First-principles data

Formula & Case & Theory & Remark & Result \\
\hline
InP & interstitial Pt atom, neutral charge state & r2SCAN + T-matrix and Boltzmann transport & this method missed its lab check; rough, as it's largely extrapolated to long waves; rough, as an atom is too loosely held to be harmonic & 300 K lattice thermal conductivity at a defect density of 1E21 cm-3 3.19 W/(m·K) \\
polar orthorhombic ZrO$_{2}$ (space group Pca2_1) with 6.25% of the cations replaced by Y and 3.12% of the anions replaced by H & fully relaxed, one Zr$_{30}$Y$_{2}$O$_{62}$H$_{2}$ SQS, uniform shift-across (SA) switching path through Pbcm, O passing through the cation planes & r2SCAN+rVV10 & - & transition-state volume per cation 33.34 Å3; theoretical E$_{g}$ (at the transition state) 4.53 eV \\
4H-CSi & Si antisite on the C site complexed with a C antisite on the Si site, 4H polytype, charge +1, spin 1/2, on the hexagonal site of C and the quasi-cubic site of Si, about Cs symmetry, nucleus: Si with 3 C at 1.85 to 1.87 Å and 1 Si at 2.26 Å, 2.26 Å from the atom with the most spin, mean of 2 alike & PBEsol on HSE06 geometries & - & net unpaired spin inside the atomic Voronoi polyhedron 0.081 electrons \\
As$_{2}$Se$_{3}$ with an amorphous structure & reaction Se-Se + HF → Se-F + H-Se of one molecule with one Se-Se bond, at a representative 2.33 Å bond whose attacked Se binds 1 Se and 1 As and whose leaving Se binds 1 Se and 1 As at 103° to the bond & r2SCAN on r2SCAN+rVV10 geometries & the same calculation in r2SCAN+rVV10 missed its lab check on reaction energies; a learned potential made the glass & reaction energy relative to the gas-phase molecule and the pristine glass (negative = exothermic) 1.56 eV \\
rutile SnO$_{2}$(110) fluorinated to a coverage of 9.3 F atoms/nm² & reaction Sn(OiPr)3* + F* → Sn vacancy + SnF(OiPr)3(g) at a top Sn atom (originally bonded to 5 O and 1 F), 1.29 nm² surface cell & RPBE//r2SCAN+rVV10 & not checked against measurements; a state may be metastable; sensitive to the slab's thickness & desorption energy of the etching product 0.06 eV \\
($\bar{1}$11)-oriented monoclinic ZrO$_{2}$ with a bare surface & band of the Zr-O stretch of O bonded to Mo and Zr (mixed with the Mo-O stretch of O bonded to Mo and three Zr; Mo-Cl stretch of Cl bonded to Mo; one mode per cell) at the reacting site after the step MoO2Cl2 → MoO2Cl* + Cl*, cell area 1.3 nm² & rev-vdW-DF2 & such values missed their lab check in r2SCAN+rVV10; the product may have lower forms & harmonic frequency ω 465 1/cm \\
glassy Ga$_{2}$O$_{3}$ & O atom (bonded to 3 Ga; 1.82 Å from the defect) at an O vacancy (charge +2; the missing O was bonded to 3 Ga; nearest metals Ga at 1.7 Å, Ga at 2.1 Å, Ga at 2.8 Å, Ga at 3.1 Å and Ga at 3.6 Å) & r²SCAN & such values missed their lab check; a learned potential made the glass; includes a lasting rearrangement of the glass & ¹⁷O quadrupolar coupling constant C_Q 6.73 MHz; η$_{Q}$ 0.38 \\
N diffusion along the Σ9 (114)[1$\bar{1}$0] STGB in bcc Mo & - & GGA-PBEsol & the same calculation in r2SCAN missed its lab check & segregation energy referenced to the solute's lowest-energy site in bulk Mo (negative values favor segregation) -2.26 eV \\
clean AlN(10$\bar{1}$0) & band of the umbrella of CH3 bonded to N (mixed with the antisymmetric deformation of CH3 bonded to N; 7 modes per cell) at the reacting site after the step Hf(NMe2)4 → Hf(NMe2)3* + NMe2*, cell area 0.9 nm² & rev-vdW-DF2 & the product may have lower forms & harmonic vibrational frequency (intensity-weighted average) 1388 1/cm \\
Q³ α-cristobalite SiO$_{2}$(101) surface (4.9 SiOH nm⁻²) & band of the Si-O stretch of OH bonded to Si (2 modes per cell) at the reacting site after the step O-MoCl4* + H2O → O-MoCl3(OH)* + HCl (earlier: MoCl5 binds at O-H and loses Cl as HCl), cell area 1.6 nm² & r2SCAN+rVV10 & such values missed their lab check in r2SCAN+rVV10; the product may have lower forms & harmonic vibrational frequency (intensity-weighted average) 916 1/cm; harmonic wavenumber ν̃ of the deuterated analogue (D instead of H) 925 1/cm \\
amorphous oxide with a metal composition of In:Ga:Zn = 2:1:3 & O atom (neighbours Zn at 1.85 Å (which has 3 O), Zn at 1.93 Å (4 O), In at 2.07 Å (5 O); 3.37 Å from the defect) at an O vacancy (charge +2; the missing O was bonded to 1 Ga and 3 Zn; nearest metals Zn at 2.3 Å, Zn at 2.4 Å, Zn at 2.6 Å, Ga at 3.0 Å and Zn at 3.4 Å), broadening width 1 eV, energies corrected to reproduce the experimental peak in ZnO & r2SCAN with half a core hole & such values missed their lab check; a learned potential made the glass & leading-edge position of the O K-edge XAS at σ$_{abs}$ = 0.25 Mb 531.53 eV; E$_{centroid}$ (O K-edge XAS, 528–548 eV) 538.42 eV; O K-edge NEXAFS peak position (1st of 4) 534.7 eV; O K-edge absorption peak energy (2nd of 4 peaks) 537.4 eV; O K-edge XANES peak position (peak 3 of 4) 540.9 eV; O K-edge XAS peak position (4th of 4 peaks) 546.5 eV \\
m-HfO$_{2}$ & interstitial H atom complexed with Ba incorporated on the Hf sublattice, total magnetization (μB): 1 for q = 0, 0 for q = -1, metastable minimum for q = -1 & DD-r2SCAN & one charge is never the lowest (negative U); such barriers missed their lab check, and real ones can be far lower & classical barrier for electron capture at charge state 0 (configuration-coordinate diagram) 1.31 eV; E$_{b}$ (Marcus), electron capture, q = 0 1.72 eV \\
clean GaAs(110) surface & surface Ga atom (bonded to 3 As, and to C of the adsorbate; 0.1 Å below the adsorbate-free surface's top heavy atom) beside reacted GaEt3 (split into C4H10Ga (on As) and C2H5 (on Ga)), coverage 0.74 × 10¹⁴ cm⁻² & r2SCAN+rVV10 & other products may be lower & length of the shortest gallium–arsenic bond 2.49 Å; length of the longest gallium–arsenic bond 2.58 Å; distance from surface Ga to the bonded C atom of the adsorbate 1.98 Å \\
porous low-k organosilicate glass (SiCOH) with two methyl groups per three Si atoms (simulated as Si$_{27}$C$_{18}$O$_{45}$H$_{54}$) & reaction Si-O + H2S → Si-SH + H-O of one molecule with one Si-O bond, one bond chosen as representative, 1.61 Å long, coordination 4 O at the attacked Si and 2 Si at the leaving O, angle at that O 149° & PBE0-D3(BJ) on r2SCAN+rVV10 geometries & the same calculation in r2SCAN+rVV10 missed its lab check on reaction energies; the glass is a bond-switching model & reaction energy relative to the gas-phase molecule and the pristine glass (negative = exothermic) 0.97 eV \\
H-passivated Si$_{0.5}$Ge$_{0.5}$(100)-2×1 (1 H/dimer atom) at an added O coverage of 19.6 atoms nm⁻² & removal of one surface atom as Si(g), 1.23 nm² surface cell & rev-vdW-DF2//r2SCAN+rVV10 & not checked against measurements; a rebuilt layer, which a real surface needn't reach; an upper bound; one random arrangement of the alloy & minimum removal energy over the sites sampled, any ligands coming from the surface 7.89 eV \\
Ir(111) slab with a p(2×2) array of O adatoms in threefold fcc positions (¼ monolayer) & C atom (in C4CrO4; bonded to O and Cr, and to 2 Ir of the surface) of reacted Cr(CO)6 (split into C4CrO4 (on Ir), CO2 (with O from the slab, with no bond to the surface) and CO (on Ir)), coverage 0.98 × 10¹⁴ cm⁻² & PBEsol ΔSCF on r2SCAN+rVV10 geometries & not checked against measurements; other products may be lower & C 1s BE shift (adsorbate-free surface WF added, ref. C bound to O and Cr in Cr(CO)$_{6}$ gas) -2.04 eV \\